CF4 adsorbed on bare AlN(10-10), coverage 1.08 per nm², intact by r2SCAN+rVV10 → min. d(F–Al), adsorbate F to surface Al 2.20 Å, largest Δr(C–F) upon adsorption 0.053 Å
perovskite cell of 8 SrTiO$_3$ units with co-substitution of 2 Sr by Ba and 2 Ti by Zr, one SQS, relaxed to zero stress, SG Cc, axes pseudocubic with a ≤ b ≤ c, single-domain state at 0 K, constant-strain by PBEsol (remark: the same calculation in r2SCAN+rVV10 missed its lab check; the cell is polar, so this may be a frozen ferroelectric's response; omits the quantum motion that keeps real SrTiO3 non-polar) → mean zero-frequency dielectric permittivity ε(0) 67.6, a-axis static dielectric constant 79.7, static permittivity ε$_b$ 79.7, static dielectric constant along c 43.5
the reactant complex of the gas-phase protolysis Mo(CH3O)Cl3 + CH3OH → Mo(CH3O)2Cl2 + HCl, triplet by ωB97X-D3(BJ) → H–Cl separation for the bond created by the reaction 2.70 Å, Mayer bond order of the new H–Cl bond made by the reaction 0.00
clean Cu(111), reaction Si2H6 → SiH3* + SiH3* (dissociative adsorption), A = 0.88 nm² per surface cell by RPBE//r2SCAN+rVV10 (remark: r2SCAN+rVV10 missed its lab check on barriers; the saddle may be that of another motion) → activation energy from the adsorbed state 0.17 eV, relative energy of the transition state (zero = separated reactants) 0.47 eV, ΔE‡_rev -0.04 eV, max(E$_j$ − E$_i$) over all states i and later states j of the reaction path 0.51 eV
densified amorphous SiO2, reaction Si-O + HCl → Si-Cl + H-O of one molecule with one Si-O bond, at one 1.64 Å bond picked for a low transition state, with the attacked Si bonded to 4 O, and the leaving O to 2 Si at an angle of 133° to the bond by r2SCAN+rVV10 (remark: barely checked against measurements; the glass is a bond-switching model; probably about 0.2 eV too low, to judge by coupled cluster on molecules; a higher saddle may lie on the way) → E$_{TS}$ (vs. free gas + empty glass) 0.62 eV, activation energy relative to the molecule's lowest-energy state next to the bond 0.62 eV
antipolar orthorhombic (Pbca) ZrO2 with V on 3.12% of the cation sites and N on 1.56% of the anion sites, stress-free, one quasi-random Zr31VO63N cell by PBEsol (remark: not checked against measurements) → relative energy with respect to the ferroelectric Pca2_1 phase -6.8 meV per formula unit
CuAu-type InGaAs$_2$, S-H pair (S$_{\mathrm{As}}$–H$_{\mathrm{i}}$), In and Ga in alternate (001) planes (the real alloy is mostly random), charge 0, Cs symmetry, atom: the defect's H, with 1 Ga as neighbours by r²SCAN → largest principal self-force constant with all other atoms frozen 10.6 eV/Å², second-largest eigenvalue of the single-atom Hessian (all other atoms frozen) 2.28 eV/Å², minimum principal value of the onsite force-constant tensor Φ$_{ii}$ (all other atoms clamped) 1.79 eV/Å², ΔZPE (H − D, harmonic approximation) 57 meV
BaZrO$_3$ (perovskite, 8 f.u.) with 1 Zn-for-Zr and 2 Nb-for-Zr substitutions, lowest-energy configuration found, relaxed to zero stress, space group P4/m by PBEsol (remark: not checked against measurements) → theoretical bandgap energy 2.10 eV
a free-standing (001) film of 6 cation layers cut from polar orthorhombic (Pca21) ZrO2, polar axis c, 1×2 cell, with 2 × (OH⁻ added on the positive face and H⁺ added on the negative face), doped with 2 Sm for Zr and 1 O vacancy per 53 Å² cell, dopants in the outermost cation layer at the polarization's negative face by PBEsol on r2SCAN+rVV10 geometries (remark: not checked against measurements) → Sm incorporation energy from bixbyite Sm$_2$O$_3$ with monoclinic ZrO$_2$ formed -0.498 eV per Sm
orthorhombic (Pca2_1) ZrO$_2$(001) ferroelectric capacitor with Mo(110) electrodes at zero bias, 8 cation planes thick, bcc Mo strained to fit the film, abrupt single-domain model, polarization counted from cubic fluorite, with 1/2 O removed for each outermost cation at its top interface, polarized toward the top interface by TASK on r2SCAN+rVV10 geometries (remark: the same calculation in HSE06 missed its lab check) → φ$_{Bn}$ at the interface where P points from the electrode into the film 1.66 eV, electron Schottky barrier height with polarization pointing toward the interface 1.26 eV, hole Schottky barrier height with polarization pointing away from the interface 3.47 eV, hole Schottky barrier height with polarization pointing toward the interface 3.87 eV
c-boron nitride, vacancy-H pair (V$_{\mathrm{B}}$–H$_{\mathrm{i}}$), charge +1, spin 3/2, about C3v symmetry, nucleus: B with 4 N at 1.53 to 1.57 Å, 1.53 Å from the atom with the most spin, mean of 6 alike by r2SCAN on HSE06 geometries (remark: a state with opposed spins is lower; not HSE06's ground state) → ¹¹B quadrupolar coupling constant C$_Q$ 0.28 MHz, Voronoi atomic spin population ρ -0.008 electrons
single C atom inserted into amorphous Ta$_{75}$Si$_{25}$, one cell, ground-state site, nearest neighbors Ta at 2.11, 2.12, 2.19, 2.21, 2.29 and 2.31 Å by r²SCAN (remark: a learned potential made the glass) → Bader charge on C -1.85 e, rough estimate of the partial volume of carbon 5.7 Å3, displacement of the most displaced host atom (Ta) 0.35 Å
hydroxylated α-Al$_2$O$_3$(0001) (15.3 bridging OH nm⁻²), reaction O-H* + YCp3 → O-Y(C5H5)2* + CpH (first ligand exchange), in-plane supercell area of 1.37 nm² by transition-state theory on rev-vdW-DF2//r2SCAN+rVV10 (remark: r2SCAN+rVV10 missed its lab check on barriers) → log10(k/s⁻¹) from the adsorbed state at 100 °C 1.2, log10(k/s⁻¹) from the adsorbed state at 200 °C 3.6, log10(k/s⁻¹) from the adsorbed state at 300 °C 5.2, log10(k/s⁻¹) from the adsorbed state at 400 °C 6.3
H-terminated Ge(111) with one H per top-layer Ge atom, etch step (*Ge)GeBr3 + Br(g) → *Ge• + GeBr4(g) (Br• breaking the last Ge-Ge back bond; once the site has reacted with 2 HBr), surface area of 1.25 nm² per cell by rev-vdW-DF2//r2SCAN+rVV10 (remark: not checked against measurements; its electronic state is in doubt; without the halogen atom's spin-orbit coupling) → overall reaction energy, separated reactants to separated products -1.44 eV, reaction energy with products still adsorbed, relative to the separated reactants -1.84 eV
V_N–Cl complex near the Al$_2$O$_3$/Al$_{0.25}$Ga$_{0.75}$N(0001) interface, Al$_2$O$_3$/Al$_{0.25}$Ga$_{0.75}$N interface 1, gallium-polar (0001) orientation of the Al$_{0.25}$Ga$_{0.75}$N, 1.5 Å into the Al$_{0.25}$Ga$_{0.75}$N by r²SCAN (remark: one site in one model; the defect moves or rebonds away from this site; a lower state of another sort isn't counted; not checked against measurements) → energy gain upon attaching an isolated chlorine atom with the electron chemical potential at the VBM of Al$_{0.25}$Ga$_{0.75}$N 1.35 eV
O interstitial near the SiO$_2$/GaN(1$\bar{1}$00) interface, within the a-SiO$_2$ film, 0.7 Å away from interface no. 1, (2 Ga, 1 Si)-coordinated at net charge +2, (1 Ga, 1 Si)-coordinated at net charge -2 by TASK (remark: one site in one model; the same calculation in HSE06 missed its lab check) → ε(0/-2) − E$_{VBM}$, GaN 2.36 eV
amorphous In-Zn oxide (In:Zn = 5:1), O atom (neighbours In at 2.04 Å (which has 5 O), In at 2.12 Å (5 O), In at 2.27 Å (6 O), Zn at 2.35 Å (5 O); 2.58 Å from the defect) at an O vacancy (charge +2; the missing O was bonded to 3 In and 1 Zn; nearest metals Zn at 2.1 Å, In at 2.4 Å, In at 2.5 Å, In at 2.6 Å and In at 3.1 Å) by r²SCAN (remark: such values missed their lab check; a learned potential made the glass) → ¹⁷O quadrupole coupling constant (C_Q) -3.80 MHz, quadrupolar asymmetry parameter η$_Q$ 0.64
parallel heterobilayer of MgBr$_2$ on GaSe with AbbA BcA stacking, registry given bottom first, anions in caps, strained to a shared lattice constant a by rev-vdW-DF2 with spin-orbit coupling (remark: not checked against measurements) → VB maximum position w.r.t. the vacuum above the slab (at 0.21 of the Γ→K segment) -5.818 eV, contribution of layer 1 from the bottom to the valence band maximum 96 %, contribution of layer 2 from the bottom to the valence band maximum 4 %, E$_{CBM}$ at Γ w.r.t. the vacuum above the top surface -4.076 eV, layer-resolved CBM weight (layer 1, numbered bottom to top) 97 %, layer-resolved CBM weight (layer 2, numbered bottom to top) 3 %
rutile GeO2 (P42/mnm) with Ta on 2.08% of the Ge sites (7.5×10²⁰ cm⁻³), periodic array of neutral dopants, at the undoped r2SCAN lattice, no spin-orbit coupling by r²SCAN (remark: not checked against measurements; dopant states pin the Fermi level, so the carrier count is an estimate) → total magnetic moment per dopant 0.85 Bohr magnetons, Ta local moment 0.59 Bohr magnetons, magnetic moment on the ligands of Ta -0.05 Bohr magnetons
Ni(acac)2 adsorbed on Al-terminated Ni2Al3(10-11), acac: acetylacetonate by optB88-vdW//rev-vdW-DF2 (remark: the same calculation in rev-vdW-DF2 missed its lab check on binding energies) → harmonic free energy of adsorption at 10 Pa and 200 °C -4.31 eV, harmonic free energy of adsorption at 10 Pa and 300 °C -4.00 eV, harmonic free energy of adsorption at 10 Pa and 400 °C -3.69 eV
clean Mo(110), band of the antisymmetric deformation of CH3 bonded to three Mo (mixed with the umbrella of CH3 bonded to three Mo; the lower in wavenumber of 2 such; one mode per cell) at the reacting site after the step GaMe3 → GaMe2* + Me*, in-plane cell area of 1.1 nm² by rev-vdW-DF2 (remark: not checked against measurements; the product may have lower forms) → infrared intensity per cell for polarization perpendicular to the surface 4.9 km/mol
reactant complex of the gas-phase ligand exchange ScCp2Cl + AlH3 → ScHCpCl + AlH2Cp, multiplicity: singlet by ωB97X-D3(BJ) → molar entropy at 298 K and 1 bar referenced to the isolated reactants -166.2 J/(mol K), d(Sc–Al) of the additional bond between the reactants 3.02 Å, Mayer bond index of the additional Sc–Al bond joining the two reactants 0.22, d(Cl–Al) of the additional bond between the reactants 2.27 Å, Mayer bond index of the additional Cl–Al bond joining the two reactants 0.66, net Hirshfeld charge on the first reactant moiety 0.16 e
adsorbed OH on clean InAs(110), non-dissociative adsorption, θ = 0.64 nm⁻² by ωB97M-V//r2SCAN+rVV10 (remark: the same calculation in r2SCAN+rVV10 missed its lab check) → ΔE$_{ads}$ (negative means binding) -2.11 eV
PbHfO$_3$ crystallized in a perovskite lattice, space group R3c, zero stress, pseudocubic axes with a ≤ b ≤ c by r2SCAN+rVV10 (remark: this method missed its lab check; the cell is polar, so this may be a frozen ferroelectric's response) → relative contribution of the soft mode to the lattice dielectric constant along a 0.42, relative weight of the soft mode in the phonon part of the permittivity (E ∥ b) 0.42